When Ba3CaSn2O9 in P-3m1 (-1% biaxial strain in the (10-10) plane) is calculated with DFT (r2SCAN), the electronic DOS in a window of about ±0.4 eV centered on the Fermi energy is 0.823 states/eV per atom, the energy difference ΔE with respect to the unstrained lattice is 2.054 meV/atom and the average in-plane stress (tensile positive) is -1.930 GPa.

We ran DFT (r2SCAN) on AlIr$_{2}$Nb in Fm$\bar{3}$m and found that its volumetric mass density is 13.72 g/cm³, its mean nearest-neighbour distance is 2.706 Å, its lattice constant a is 6.250 Å and its ⟨d$_{NN}$⟩ (Ir site, 8-fold coordination) is 2.706 Å.

When Ni$_{3}$Pd$_{8}$Pt in P1 is calculated with DFT (r2SCAN), the electronic DOS in a window of about ±0.4 eV centered on the Fermi energy is 0.956 states/eV per atom, the near-E$_{F}$ spin polarization is -43.93 % and the largest on-site spin moment is 1.205 μ_B.

We ran hybrid DFT (HSE06) on Pd2CuSn in P4/mmm and found that its lowest zone-center optical phonon frequency (negative if imaginary) is 101.3 cm^-1.

We ran DFT (r2SCAN) on Zn3Al2O6 in R3m and found that its calculated bandgap is 2.23 eV.

When CuIn$_{4}$O$_{7}$ in C2/m is calculated with DFT (r2SCAN), the electronic DOS in a window of about ±0.4 eV centered on the Fermi energy is 0.080 states/eV per atom.

We ran DFT-PBEsol on chalcopyrite CuGaS$_{2}$ (-2.4% equibiaxial strain in (110)) and found that its energy difference ΔE with respect to the unstrained lattice is 11.97 meV/atom and its average in-plane stress (tensile positive) is -4.029 GPa.

When Ag$_{3}$AuSb$_{4}$Te$_{4}$ in P$\bar{1}$ (P$\bar{1}$ ordered phase, 50% dissimilar pairs) is calculated with mBEEF, the electronic DOS in a window of about ±0.4 eV centered on the Fermi energy is 0.291 states/eV per atom.

When CrMn2Al5 in I4/mmm is calculated with SevenNet-l3i5 (machine-learned potential), the G$_{H}$ is 45.11 GPa, the E$_{VRH}$ is 119.5 GPa, the elastic stiffness constant C$_{11}$ is 171.7 GPa, the elastic stiffness constant C$_{12}$ is 97.95 GPa, the elastic stiffness constant C$_{13}$ is 92.51 GPa and the elastic stiffness constant C$_{33}$ is 129.6 GPa.

When MoSi$_{2}$W$_{2}$ in P4/mbm is calculated with PET-OMat-S (machine-learned potential), the incompressibility is 225 GPa.

We ran hybrid DFT (HSE06) on Cr$_{3}$Cu$_{2}$S$_{8}$Ta in R$\bar{3}$m (remark: not the ground state) and found that its ΔE$_{f}$ is -0.96 eV atom⁻¹.

When Co$_{5}$W in Amm2 is calculated with DFT-PBEsol, the ΔE$_{f}$ is 0.06 eV atom⁻¹.

When CaMgSi$_{2}$Zn in I$\bar{4}$m2 is calculated with mBEEF, the V/N is 19.7 Å³/atom.

When Cu$_{4}$Pt$_{3}$ in R3m (+1% equibiaxial strain in (0001)) is calculated with PET-OMat-S (machine-learned potential), the V/N is 13.8 Å³/atom.

We ran DFT (r2SCAN) on Mn$_{2}$Na$_{2}$NiO$_{6}$ in R3 and found that its magnetic moment is 0.18 μB/atom.

We ran DFT (r2SCAN) on Li$_{2}$PbS$_{2}$Se$_{2}$Sn in P2 (P2 ordered phase, 44% dissimilar pairs) and found that its hole conductivity effective mass (directional harmonic mean) is 0.685 m0 and its relative energy E$_{rel}$ (reference: C2 ordering) is 5.278 meV/atom.